{"compound": "Ti2BN", "space_group": "Cmcm", "method": "anisotropic Eliashberg theory in r2SCAN", "r2SCAN superconducting critical temperature from the anisotropic Eliashberg equations with any spin–orbit coupling (SOC) correction applied [K]": 2.0}
{"compound": "Sr2OsMoO6", "space_group": "P21/c", "method": "r2SCAN+U with independent particles and r2SCAN+U's gap", "spread in the absorption edge across light polarizations [eV]": 0.03, "electronic contribution to the relative permittivity at the independent-particle level": 8.93, "absorption coefficient at 589 nm [per μm]": 16.79, "theoretical maximum solar cell efficiency for a film 30 nm thick [%]": 12.2}
{"compound": "(100) Cs2Ge2Te5 surface", "space_group": "C2/c", "method": "r2SCAN+rVV10", "surface energy γ [J/m²]": 0.16}
{"compound": "Ba6Bi7O21", "space_group": "R-3", "method": "r2SCAN, for the best-conducting or the mean polarisation", "E_pl of the lowest plasmon mode (best-conducting or average polarization) [eV]": 1.75}
{"compound": "AlCl3", "space_group": "R-3c", "method": "DFT (r2SCAN)", "modulus of rigidity [GPa]": 37, "tensile modulus [GPa]": 86}
{"compound": "Cu2CdSiSe3S", "space_group": "Cm", "method": "hybrid DFT (HSE06)", "calculated smallest valence-to-conduction band separation at the same k-point [eV]": 1.68}
{"compound": "(130) HfTiO surface", "space_group": "Cmmm", "method": "DFT (r2SCAN)", "workfunction [eV]": 3.50}
{"compound": "Be2SeS", "space_group": "P-42c", "method": "DD-RSH-CAM with spin-orbit coupling", "offset of the lowest direct gap above the band gap calculated with DD-RSH-CAM [eV]": 0.00}
{"compound": "DyFeB4", "space_group": "Pbam", "method": "DFT (r2SCAN)", "formation energy from the elements [eV per atom]": -0.60}
{"compound": "TiVTc2", "space_group": "P4/mmm", "method": "DFT (r2SCAN)", "incompressibility [GPa]": 242}
{"compound": "AlVO4", "space_group": "Cmcm", "method": "r2SCAN+U", "cell volume per atom [Å³ per atom]": 10.8}
{"compound": "GaNb3S6", "space_group": "Cm", "method": "hybrid DFT (HSE06)", "cell volume per atom [Å³ per atom]": 19.2}